First-principles data

According to DD-r2SCANH, ordered Mg0.5Zn0.5S [P-4m2, no. 115] has a calculated widest gap in the density of states around E_F of 4.649 eV and a calculated energy of the lowest unoccupied state relative to the highest occupied state of 4.649 eV. At the PBE0-1/3 level, a neutral Se vacancy defect in KTl2TaSe4 [I-42m, no. 121] (supercell of 32 atoms) shows a calculated energy of the lowest unoccupied state relative to the highest occupied state of 2.166 eV. According to DFT-LDA, the (110) surface of NiAg8 [I4/mmm] (18.0 Å film) has a density of states within about 0.2 eV of the Fermi energy of 0.346 states/eV per atom. According to r2SCAN+SOC, a (100)-oriented surface of BaAg2AlSe4 [I222, no. 23] (d_slab = 10.4 Å) (remark: doubtful: a label or description may not fit the structure that was computed) has an electron work function of 5.72 eV.